Within r2SCAN+rVV10, monoclinic CuGaTeSe (Cc, No. 9) is found to have an E(VB) − E(VB−1) of 0.02 eV.
rhombohedral TlBaSBr (R3m, No. 160) was studied in HSE, where its computed smallest direct gap equals 3.42 eV, its computed band gap in the presence of spin-orbit coupling equals 3.27 eV and its computed smallest direct gap including spin–orbit coupling (SOC) equals 3.27 eV.
Within r²SCAN, monoclinic Ba3Sr3Ca8 (C2/m, No. 12) (remark: metallic, and in good metals electrons carry most of the heat) is found to have a B/G of 1.83, a longitudinal elastic wave velocity (vl) of 3.13 km/s, a transverse speed of sound of 1.76 km/s, a mean sound speed of 1.96 km/s, a TD of 157 K and a κL,min of 0.27 W/(m·K).
hexagonal VMoIr6 (P-6m2, No. 187) was studied in r²SCAN, where its bulk modulus B0 equals 358 GPa.
Within r2SCAN+rVV10 shifted to the HSE06 gap, monoclinic KTl3In2Cl6 (C2/m, No. 12) is found to have a zero-frequency electronic refractive index of 2.08, an electronic dielectric constant of 4.32, a n(589 nm) of 2.20, an optical anisotropy Δn in the long-wavelength limit of 0.005, a refractive-index anisotropy at 589 nm of 0.006 and an Abbe number of 10.
Within r²SCAN, Mg2FeRh4Sn (P4/mmm) is found to have an absorptive part of the interband relative permittivity at 0.5 eV of 27, an absorptive part of the interband relative permittivity at 0.75 eV of 27, an absorptive part of the interband relative permittivity at 1 eV of 30, an absorptive part of the interband relative permittivity at 1.25 eV of 27, an absorptive part of the interband relative permittivity at 1.5 eV of 23 and an absorptive part of the interband relative permittivity at 2 eV of 23.
Within HSE, rhombohedral Cs2RhU3O12 (R-3m, No. 166) is found to have a computed energy band gap of 1.6 eV.
cubic KTl2GaF6 (Fm-3m, No. 225) was studied in r2SCAN shifted to the HSE06 gap, where its optical absorption edge at 10 μm⁻¹ (direct transitions only) equals 6.04 eV, its direct absorption coefficient at 589 nm equals 0.00 per μm and its photovoltaic efficiency limit of a 0.5 μm film from direct optical transitions equals 0.0 %.
trigonal TlNpTiCl6 (P-31c, No. 163) was studied in r2SCAN+U, where its net spin moment equals 0.0 μ_B/atom.
RuZn2Ga (P21/m) was studied in r²SCAN, where its number of electrons in occupied 4p states per Ga atom equals 2.6 and its centre of gravity of the occupied Ga 4p states with respect to the Fermi energy equals -4.33 eV.
Within r2SCAN+rVV10, monoclinic Sr5CaS6 (C2/m, No. 12) is found to have a B/G of 1.50, a longitudinal elastic wave velocity (vl) of 5.47 km/s, a transverse speed of sound of 3.25 km/s, a mean sound speed of 3.60 km/s, a TD of 359 K and a κL,min of 0.75 W/(m·K).
Within r²SCAN, TaNbSi2As2 (P4mm) is found to have a real part of the relative permittivity at 633 nm of 19 and an imaginary part of the dielectric constant at a wavelength of 633 nm of 17.
monoclinic RbLiRe2O8 (C2/m, No. 12) was studied in r²SCAN, where its me* along b equals 3.3 mₑ, its electron m* at 2° relative to the a axis equals 4.6 mₑ and its conduction-band effective mass at 2° from the normal to the (001) plane equals 18 mₑ.
Within r2SCAN+rVV10, monoclinic TlInGeSe3 (P2_1/m, No. 11) is found to have a principal component of the electric field gradient at the thallium site of -8.79 ×10²¹ V/m², a (Vxx − Vyy)/Vzz at the Tl site of 0.40, a principal component of the electric field gradient at the indium site of 1.55 ×10²¹ V/m², a (Vxx − Vyy)/Vzz at the In site of 0.04, an absolute value of the nuclear quadrupole coupling constant of indium of 29.0 MHz and an In NQR frequency ν_NQR (highest line) of 4.83 MHz.
Within r²SCAN, Y2CS (P63/mmc) is found to have an energy above the convex hull of 28 meV per atom, a cohesive energy of 6.21 eV/atom and a density ρ of 4.79 g cm⁻³.
Within r2SCAN+rVV10, orthorhombic FeTaSe3 (Cmc2_1, No. 36) is found to have a Fe 3d PDOS at EF (states/eV/Fe atom) of 0.29, a Ta 5d PDOS at EF (states/eV/Ta atom) of 0.21 and a Se 4p PDOS at EF (states/eV/Se atom) of 0.062.